Simulation summary

r2SCAN with spin–orbit coupling run on NaLi6SbO6 in R-3m, rhombohedral finished: valence-band spin-splitting energy = 0.00 meV, linear spin-splitting coefficient for holes = 0.00 eV Å, spin splitting of the conduction band = 0.00 meV, conduction band spin splitting parameter α_c = 0.00 eV Å
r2SCAN with spin–orbit coupling run on CuNbO3 in C2/m, monoclinic finished: valence-band spin-splitting energy = 0.00 meV, linear spin-splitting coefficient for holes = 0.00 eV Å, spin splitting of the conduction band = 0.00 meV, conduction band spin splitting parameter α_c = 0.00 eV Å
r2SCAN with spin–orbit coupling run on calcium hexaborate in P21/c, monoclinic finished: valence-band spin-splitting energy = 0.00 meV, linear spin-splitting coefficient for holes = 0.00 eV Å, spin splitting of the conduction band = 0.00 meV, conduction band spin splitting parameter α_c = 0.00 eV Å
r2SCAN with spin–orbit coupling run on Cs2RbF3 in I4/mmm, tetragonal finished: valence-band spin-splitting energy = 0.00 meV, linear spin-splitting coefficient for holes = 0.00 eV Å, spin splitting of the conduction band = 0.00 meV, conduction band spin splitting parameter α_c = 0.00 eV Å
r2SCAN with spin–orbit coupling run on C3H7N2NaO5 in P212121, orthorhombic finished: valence-band spin-splitting energy = 0.00 meV, spin splitting of the conduction band = 0.00 meV
r2SCAN with spin–orbit coupling run on K2FeC4O4 in Fddd finished: valence-band spin-splitting energy = 0.00 meV, linear spin-splitting coefficient for holes = 0.00 eV Å, spin splitting of the conduction band = 0.00 meV, conduction band spin splitting parameter α_c = 0.00 eV Å
r2SCAN with spin–orbit coupling run on CsCdIrBr6 in P312, trigonal finished: valence-band spin-splitting energy = 58 meV, spin splitting of the conduction band = 5 meV
r2SCAN with spin–orbit coupling run on KLiSi2O5 in P21, monoclinic finished: valence-band spin-splitting energy = 2 meV, spin splitting of the conduction band = 0.00 meV
r2SCAN with spin–orbit coupling run on Te2Se in P63mc finished: valence-band spin-splitting energy = 87 meV, spin splitting of the conduction band = 150 meV, conduction band spin splitting parameter α_c = 2.3 eV Å
r2SCAN with spin–orbit coupling run on InClF2 in P42/mnm, tetragonal finished: valence-band spin-splitting energy = 0.00 meV, linear spin-splitting coefficient for holes = 0.00 eV Å, spin splitting of the conduction band = 0.00 meV, conduction band spin splitting parameter α_c = 0.00 eV Å
r2SCAN with spin–orbit coupling run on CsK2Bi2Br9 in P321 finished: valence-band spin-splitting energy = 20 meV, linear spin-splitting coefficient for holes = 0.09 eV Å, spin splitting of the conduction band = 24 meV, conduction band spin splitting parameter α_c = 0.45 eV Å
r2SCAN with spin–orbit coupling run on Rb2Cu2SeS in Amm2, orthorhombic finished: valence-band spin-splitting energy = 0.00 meV, linear spin-splitting coefficient for holes = 0.06 eV Å, spin splitting of the conduction band = 0.00 meV
r2SCAN with spin–orbit coupling run on C4H10N2O10Zn in C2/c finished: valence-band spin-splitting energy = 0.00 meV, linear spin-splitting coefficient for holes = 0.00 eV Å, spin splitting of the conduction band = 0.00 meV, conduction band spin splitting parameter α_c = 0.00 eV Å
r2SCAN with spin–orbit coupling run on phenakite-type lithium selenate finished: valence-band spin-splitting energy = 0.00 meV, linear spin-splitting coefficient for holes = 0.00 eV Å, spin splitting of the conduction band = 0.00 meV, conduction band spin splitting parameter α_c = 0.00 eV Å
r2SCAN with spin–orbit coupling run on Al2(HPO3)3·4H2O in P21, monoclinic finished: valence-band spin-splitting energy = 0.00 meV, spin splitting of the conduction band = 0.00 meV
r2SCAN with spin–orbit coupling run on Ga3AsTeSe2 in Cm, monoclinic finished: valence-band spin-splitting energy = 0.00 meV, linear spin-splitting coefficient for holes = 0.27 eV Å, spin splitting of the conduction band = 0.00 meV, conduction band spin splitting parameter α_c = 0.24 eV Å
r2SCAN with spin–orbit coupling run on AuAlS2 in Ibam, orthorhombic finished: valence-band spin-splitting energy = 0.00 meV, linear spin-splitting coefficient for holes = 0.00 eV Å, spin splitting of the conduction band = 0.00 meV, conduction band spin splitting parameter α_c = 0.00 eV Å
r2SCAN with spin–orbit coupling run on Nb4Co5Bi5 in I-4, tetragonal finished: valence-band spin-splitting energy = 22 meV, linear spin-splitting coefficient for holes = 0.18 eV Å, spin splitting of the conduction band = 6 meV, conduction band spin splitting parameter α_c = 0.16 eV Å
r2SCAN with spin–orbit coupling run on Pb3CdSe4 in R-3m, rhombohedral finished: valence-band spin-splitting energy = 0.00 meV, linear spin-splitting coefficient for holes = 0.00 eV Å, spin splitting of the conduction band = 0.00 meV, conduction band spin splitting parameter α_c = 0.00 eV Å
r2SCAN with spin–orbit coupling run on C9H10O4 in P-1 finished: valence-band spin-splitting energy = 0.00 meV, linear spin-splitting coefficient for holes = 0.00 eV Å, spin splitting of the conduction band = 0.00 meV, conduction band spin splitting parameter α_c = 0.00 eV Å
r2SCAN with spin–orbit coupling run on C22H28I2N4O2PtS2 in P-1 finished: valence-band spin-splitting energy = 0.00 meV, linear spin-splitting coefficient for holes = 0.00 eV Å, spin splitting of the conduction band = 0.00 meV, conduction band spin splitting parameter α_c = 0.00 eV Å
r2SCAN with spin–orbit coupling run on Fr4ZnAs2 in R-3m, rhombohedral finished: valence-band spin-splitting energy = 0.00 meV, linear spin-splitting coefficient for holes = 0.00 eV Å, spin splitting of the conduction band = 0.00 meV, conduction band spin splitting parameter α_c = 0.00 eV Å
r2SCAN with spin–orbit coupling run on C10H8N8 in P-1, triclinic finished: valence-band spin-splitting energy = 0.00 meV, linear spin-splitting coefficient for holes = 0.00 eV Å, spin splitting of the conduction band = 0.00 meV, conduction band spin splitting parameter α_c = 0.00 eV Å
r2SCAN with spin–orbit coupling run on NaGaOS in Pmc21 finished: valence-band spin-splitting energy = 0.00 meV, spin splitting of the conduction band = 0.00 meV
r2SCAN with spin–orbit coupling run on LiSrN in Pnma, orthorhombic finished: valence-band spin-splitting energy = 0.00 meV, linear spin-splitting coefficient for holes = 0.00 eV Å, spin splitting of the conduction band = 0.00 meV, conduction band spin splitting parameter α_c = 0.00 eV Å
r2SCAN with spin–orbit coupling run on CaSiSe3 in P21/c, monoclinic finished: valence-band spin-splitting energy = 0.00 meV, linear spin-splitting coefficient for holes = 0.00 eV Å, spin splitting of the conduction band = 0.00 meV, conduction band spin splitting parameter α_c = 0.00 eV Å
r2SCAN with spin–orbit coupling run on Sr2Ag2US6 in C2/m finished: valence-band spin-splitting energy = 0.00 meV, linear spin-splitting coefficient for holes = 0.00 eV Å, spin splitting of the conduction band = 0.00 meV, conduction band spin splitting parameter α_c = 0.00 eV Å
r2SCAN with spin–orbit coupling run on C4H7N9 in P21/c, monoclinic finished: valence-band spin-splitting energy = 0.00 meV, linear spin-splitting coefficient for holes = 0.00 eV Å, spin splitting of the conduction band = 0.00 meV, conduction band spin splitting parameter α_c = 0.00 eV Å
r2SCAN with spin–orbit coupling run on Ac2ONBr in I-4m2, tetragonal finished: valence-band spin-splitting energy = 43 meV, spin splitting of the conduction band = 0.00 meV, conduction band spin splitting parameter α_c = 0.06 eV Å
r2SCAN with spin–orbit coupling run on Bi2PoO4Se in P4/mmm, tetragonal finished: valence-band spin-splitting energy = 0.00 meV, linear spin-splitting coefficient for holes = 0.00 eV Å, spin splitting of the conduction band = 0.00 meV, conduction band spin splitting parameter α_c = 0.00 eV Å
r2SCAN with spin–orbit coupling run on Hg2SiS4 in I-42m, tetragonal finished: valence-band spin-splitting energy = 19 meV, linear spin-splitting coefficient for holes = 0.23 eV Å, spin splitting of the conduction band = 0.00 meV, conduction band spin splitting parameter α_c = 0.12 eV Å
r2SCAN with spin–orbit coupling run on Cs5AuPoO2 in P4/mmm, tetragonal finished: valence-band spin-splitting energy = 0.00 meV, linear spin-splitting coefficient for holes = 0.00 eV Å, spin splitting of the conduction band = 0.00 meV, conduction band spin splitting parameter α_c = 0.00 eV Å